First-principles data

BeB₂C₂ (Pmmn, no. 59), temperature: 300, mass of: Be, mass: 36.0
functional: Boltzmann equation in r2SCAN, with Be's mass set to 36
orientation-averaged phonon thermal conductivity at room temperature from the Boltzmann transport equation using r²SCAN and a modified mass for one element: 51.66 W m-1 K-1
phonon thermal conductivity κph in the highest-κ direction at room temperature, from the Boltzmann equation with r2SCAN and a modified mass for one element: 64.27 W m-1 K-1
smallest principal component of the lattice thermal conductivity tensor at room temperature from the Boltzmann transport equation with r²SCAN and a modified mass for one element: 32.18 W m-1 K-1
ratio of maximum to minimum directional lattice thermal conductivity at room temperature from the Boltzmann transport equation with r2SCAN and an altered atomic mass for one element: 2.00
mean phonon thermal conductivity of the isotopically pure crystal at room temperature from the Boltzmann transport equation in r2SCAN, with the mass of one element altered: 56.80 W m-1 K-1
mean phonon Γ/ω at room temperature (r2SCAN BTE, atomic mass of one species altered): 0.83 %

Ba2La2MgZr3O12 (P1), temperature: 300, mass of: Ba, mass: 87.6
functional: Boltzmann equation in r2SCAN, with Ba's mass set to 87.6
orientation-averaged phonon thermal conductivity at room temperature from the Boltzmann transport equation using r²SCAN and a modified mass for one element: 2.10 W m-1 K-1
phonon thermal conductivity κph in the highest-κ direction at room temperature, from the Boltzmann equation with r2SCAN and a modified mass for one element: 2.25 W m-1 K-1
smallest principal component of the lattice thermal conductivity tensor at room temperature from the Boltzmann transport equation with r²SCAN and a modified mass for one element: 2.01 W m-1 K-1
ratio of maximum to minimum directional lattice thermal conductivity at room temperature from the Boltzmann transport equation with r2SCAN and an altered atomic mass for one element: 1.12
mean phonon thermal conductivity of the isotopically pure crystal at room temperature from the Boltzmann transport equation in r2SCAN, with the mass of one element altered: 2.11 W m-1 K-1
mean phonon Γ/ω at room temperature (r2SCAN BTE, atomic mass of one species altered): 3.69 %